Calculated properties

When silicon-site aluminum paired with a hydrogen interstitial (Al_Si–H_i) in sinoite (Si2N2O) (ground-state structure at each charge state q) is calculated with HSE (remark: not checked against measurements), the lowest principal value of the elastic dipole (positive if it expands the crystal) (charge 0) is 1.5 eV, the middle principal value of the elastic dipole (positive if it expands the crystal) (charge 0) is 4.5 eV and the highest principal value of the elastic dipole (positive if it expands the crystal) (charge 0) is 6.3 eV.
We ran DD-PBE0 on HSE06 geometries on silicon-site palladium (Pd_Si) in zinc-blende SiGe (an ordered alloy, charge +1, spin 1/2, about C3v symmetry, nucleus: Ge with 4 Si at 2.40 Å, 3.86 Å from the atom with the most spin, mean of 3 alike) (remark: sensitive to the k-mesh; the isotropic part lacks core polarization) and found that its isotropic ⁷³Ge hyperfine coupling a is -7.90 MHz and its axial ⁷³Ge hyperfine coupling b (A∥ = a + 2b) is -1.84 MHz.
When tin-site aluminum (Al_Sn) in tetragonal rutile SnO2 (neutral defect, S = 1/2, concentration 1 × 10²⁰ cm⁻³, directionally averaged) is calculated with r2SCAN + T-matrix and Boltzmann transport (remark: this method missed its lab check; leaves out scattering by the defect's spin or reorientation; sensitive to a small gap between the defect's levels), the reduction of the lattice thermal conductivity at 300 K is 32 % and the added thermal resistivity at 300 K is 9.8 m K/kW.
We ran r²SCAN on an O atom (bonded to 3 In and 1 Ga; 2.36 Å from the defect) at an O vacancy holding two H (charge 0; as two H on metals; the missing O was bonded to 2 In and 2 Ga; nearest metals In at 1.9 Å, Ga at 2.1 Å, In at 2.1 Å, Ga at 2.9 Å and Ga at 3.4 Å) in a-InGaO (In:Ga = 2:1) (remark: such values missed their lab check; a learned potential made the glass; includes a lasting rearrangement of the glass) and found that its quadrupole coupling C_Q of ¹⁷O is -1.93 MHz and its field-gradient asymmetry η is 0.58.
When the reaction O-H* + AsCl3 → O-AsCl2* + HCl (first ligand exchange) on (101) face of α-cristobalite (SiO2) bearing 4.9 single silanols (≡Si–OH) per square nanometre (periodic cell with a 1.63 nm² cross section) is calculated with HSE06-D3(BJ)//r2SCAN+rVV10, the calculated gap of the thin slab with its surface states (before the step) is 7.75 eV, the highest occupied level of the slab (before the step, relative to vacuum) is -9.19 eV, the lowest unoccupied level of the slab (before the step, relative to vacuum) is -1.44 eV, the calculated gap of the thin slab with its surface states (at the transition state) is 4.13 eV, the calculated gap of the thin slab with its surface states (after the step, with any gaseous product gone) is 6.21 eV and the highest occupied level of the slab (after the step, with any gaseous product gone, relative to vacuum) is -8.39 eV.
When a Zn atom (bonded to 3 O; to 4 O without the defect; 2.61 Å from the defect) at an O vacancy holding one H (charge +1; as H on metal; the missing O was bonded to 2 Ga and 1 Zn; nearest metals Ga at 1.9 Å, Ga at 2.0 Å, Zn at 2.6 Å, Zn at 3.0 Å and Zn at 3.4 Å) in amorphous Ga-Zn oxide (Ga:Zn = 1:5) is calculated with r²SCAN (remark: such values missed their lab check; a learned potential made the glass), the quadrupole coupling C_Q of ⁶⁷Zn is 48.3 MHz and the field-gradient asymmetry η is 0.51.
When Ga on Al's site next to Zr on Al's site in alpha-Al2O3 (R-3c) (in its lowest form at each charge) is calculated with DD-r2SCAN (remark: not checked against measurements), the relaxation volume (charge +1, Fermi level at the valence band top) is 13.2 Å³, the relaxation volume (charge +1, Fermi level at the conduction band bottom) is 21.2 Å³, the slope of the formation energy with tensile biaxial strain in the (001) plane (charge +1, Fermi level at the valence band top) is -330 meV/% and the slope of the formation energy with tensile strain under uniaxial stress along [100] (charge +1, Fermi level at the valence band top) is -116 meV/%.
We ran r2SCAN-D4/SMD//B3LYP-D4 with 12 explicit outer waters on [Ga(C2H4NO2)2(H2O)2]⁺(aq) + C2H4NO2⁻(aq) ⇌ [Ga(C2H4NO2)3](aq) + 2 H2O (ligand, in any protonation state: glycinate) (remark: the same calculation in ωB97M-V/SMD missed its lab check; the method's mean absolute error on like measurements is 2.9 log units) and found that its log10 of the binding constant at 25 °C is 7.8.
We ran PW6B95-D3(BJ)//ωB97X-D3(BJ) on the reaction W(CH3)6(g) + SiH4(g) → W(SiH3)(CH3)5(g) + CH4(g) (remark: not checked against measurements) and found that its activation enthalpy at 298 K (from separated reactants, singlet path) is 46.1 kJ/mol.
We ran RPBE//rev-vdW-DF2 on C2* → 2 C* on the Rh(100) surface (remark: not checked against measurements) and found that its reaction energy (each species adsorbed separately) is -1.75 eV.
When V_N near the SiO2/Al0.25Ga0.75N interface on the polar faces of Al0.25Ga0.75N (3.2 Å into the Al0.25Ga0.75N from interface 2, the N face, (000-1), of Al0.25Ga0.75N against SiO2, at a site bonded to 2 Al + 2 Ga, Fermi level at the VBM of Al0.25Ga0.75N, against N2 molecules) is calculated with HISS (remark: one site in one model; includes a wider rearrangement of the stack; not checked against measurements), the formation energy (charge +3) is -2.63 eV and the formation energy (charge +2) is -1.00 eV.
We ran rev-vdW-DF2//r2SCAN+rVV10 on the ligand transfer F* + Sn(acac)2 → acac* + SnF(acac), which hands acac to the added Zn atom (originally bonded to 5 F) on ZnF2(110) with an extra ZnF2 formula unit (lateral cell area of 1.65 nm²) (remark: not checked against measurements) and found that its energy of the most strongly bound state found (relative to the separated reactants) is -2.67 eV and its reaction energy (from the most strongly bound state found to the separated products) is 1.58 eV.
When the reaction Al(acnac)3* → Al vacancy + Al(acnac)3(g) (acnac = 4-iminopent-2-en-2-olate) at a top Al atom (originally bonded to 6 F) on alpha-AlF3 (01-12), 6-fold coordinated site (lateral cell area of 1.92 nm²) is calculated with ωB97M-V//r2SCAN+rVV10 (remark: not checked against measurements; a state may be metastable; crowded by its periodic images), the desorption energy of the etch product is 4.30 eV.
When IrCp adsorbed on Ir(111) precovered with 3.9 N per nm² (1.03 nm² cell) is calculated with rev-vdW-DF2 (remark: this method missed its lab check on clean surfaces), the formation energy (against Ir(s), CH4(g) and H2(g)) is 5.04 eV and the change in adsorption energy from the clean surface (positive if weaker) is 0.12 eV.
We ran r2SCAN-D4//ωB97X-D3(BJ) on gaseous MnCp(CO)(NCMe) (name: (acetonitrile)(carbonyl)(cyclopentadienyl)manganese) (remark: not checked against measurements; a ground state's spin is unsure) and found that its anion vertical detachment energy (the anion is rearranged) is 1.83 eV.
When MgZnO2 (Pmc2₁) with 6.25% Sb substitution for Zn (1.3×10²¹ cm⁻³) (ordered (non-random) alloy, ordered array of neutral dopants, undoped-host r2SCAN cell, site point group Cs, SOC off) is calculated with HSE06 on r2SCAN geometries (remark: not checked against measurements; another form is close in energy, and other methods may prefer it), the spectral weight kept by the unfolded band (at the Fermi surface) is 64 %, the share of the band on Sb (at the Fermi surface) is 16 % and the share of the band on the replaced atom before doping (at the Fermi surface) is 1.9 %.
We ran HSE06 ΔSCF on r2SCAN geometries on a Zn atom (neighbours O at 1.94, 2.05 and 2.09 Å; H at 1.54 Å; nearest metal Ga at 2.70 Å; 1.54 Å from the defect) at an O vacancy with one H 2.5 Å away (charge -1; as H on metal; the missing O was bonded to 2 In and 2 Zn; the metals nearest to the vacant site are In at 1.7 Å, Zn at 1.8 Å, In at 2.1 Å, Zn at 2.3 Å and Ga at 3.4 Å) in a-InGaZnO4 at a low density of 5.24 g/cm³ (remark: not checked against measurements; a learned potential made the glass; it may ionize in a larger cell; metals trap two of the electrons, and in HSE06 such forms are almost never as stable as charge +1; without the cell's charged background, about 0.2 eV higher per unit of positive charge) and found that its core-level Zn 2p binding-energy shift (relative to its element's mean in the defect-free film) is -0.63 eV.
We ran r2SCAN+rVV10 on the band of the wag of NH2 bonded to Hf and Si (one mode per cell) at the reacting site after the step N-Hf(NH2)(NEtMe)2* + NH3 → N-Hf(NH2)2(NEtMe)* + HNEtMe (earlier: Hf(NEtMe)4 binds at N-H and loses NEtMe as HNEtMe, then NH3 replaces the grafted group's NEtMe with NH2, releasing HNEtMe) on β-Si3N4(0001) with 6.0 NH2 and 6.0 NH per nm² (1.5 nm² cell) (remark: not checked against measurements; the product may have lower forms) and found that its infrared intensity (per cell, field normal to the surface) is 46 km/mol.
We ran r2SCAN+rVV10 on the surface formed by adsorbing HBr on bare Cu2O(111) at an areal density of 4.8 nm⁻² (lateral cell area of 1.24 nm²) (remark: a rebuilt layer, which a real surface needn't reach; from a provisional projection) and found that its mean Br-Cu ICOHP (added Br bonded to 1 Cu) is -3.04 eV and its mean Br-Cu bond order ICOBI (added Br bonded to 1 Cu) is 0.51.
When the aqueous conversion of [Sr(HSO4)(H2O)7]⁺ (square antiprismatic, singlet, ligand bound by 1 sulfuryl O, protonated at sulfuryl O) to [Sr(HSO4)(H2O)6]⁺ (dodecahedral, singlet, ligand bound by 2 sulfuryl O, protonated at sulfuryl O) (balanced by liquid water; ligand, in any protonation state: sulfate) is calculated with PBE0-D3(BJ)/SMD//B3LYP-D4 with no outer waters (remark: not checked against measurements), the standard Gibbs energy change at 25 °C is 3.7 kJ/mol.
We ran transition-state theory with Eckart tunneling on ωB97M-V//ωB97X-D3(BJ) (ωB97X-V for some structures) on the gas-phase ligand exchange Mo(CH3)F5 + Al(CH3)3 → Mo(CH3)2F4 + Al(CH3)2F (remark: not checked against measurements; overstated, as the saddle lies below the reactants) and found that its log10 of the rate constant in cm³ molecule⁻¹ s⁻¹ (100 °C, high-pressure limit) is -11.0, its log10 of the rate constant in cm³ molecule⁻¹ s⁻¹ (200 °C, high-pressure limit) is -11.9, its log10 of the rate constant in cm³ molecule⁻¹ s⁻¹ (300 °C, high-pressure limit) is -12.5 and its log10 of the rate constant in cm³ molecule⁻¹ s⁻¹ (400 °C, high-pressure limit) is -12.8.
We ran B3LYP-D4/C-PCM on the second transition state in the aqueous oxidation of the Si-Si bond of SiH3-SiH3 (a cluster model of silicon) by H2O2 (6 further explicit waters, etchant at 1 mol/L, multistep oxidation; at this point: Si-O forms, Si-Si breaks, O-O breaks and 2 H transfers) and found that its Si-Si distance (bond to the leaving group) is 2.467 Å and its magnitude of the imaginary frequency is 564 cm-1.
When the reaction of SiF3(SiH3) with HOCl in water to give HCl and SiF3(OSiH3) (solutes in molecular (undissociated) form, 1 M in pure water, implicit solvation only) is calculated with LC-ωPBE-D3(BJ)/SMD//B3LYP-D4 (remark: checked against only a few measurements), the Gibbs energy of reaction at 25 °C is -442.4 kJ/mol.
We ran r2SCAN with semicore states on a Ga atom (bonded to 5 O at 1.85 to 2.18 Å) in a-InGaO (In:Ga = 1:2) (pristine, quenched model 8) (remark: such values missed their lab check; a learned potential made the glass) and found that its quadrupole coupling C_Q of ⁷¹Ga is 25.9 MHz.